Computed values

Calculations on the reaction Ga(tfac)2* + F* → Ga vacancy + GaF(tfac)2(g) (tfac = trifluoroacetylacetonate) at a top Ga atom (originally bonded to 5 F) on GaF3(01-12) at its fivefold site (2.01 nm² cell) with RPBE//r²SCAN+rVV10 (remark: not checked against measurements; a state may be metastable) yield an E_des of the etch product of -0.29 eV.
With ωB97M-V//r²SCAN+rVV10, we obtain for the reaction Ni(NMe3)2* + 2 Cl* → NiCl2(NMe3)2(g) at the added Ni atom (originally bonded to 4 Cl) on NiCl2(10-14) surface with one added formula unit of NiCl2 (surface area of 1.44 nm² per cell) (remark: not checked against measurements) an E_des of the etch product of 1.71 eV.